With DFT (r2SCAN), we obtain for CeIrPN in P4/nmm a V/N of 16.4 A^3/atom. With DFT (r2SCAN), we obtain for ZnIn₃ in R3̄m a V/N of 23.8 A^3/atom.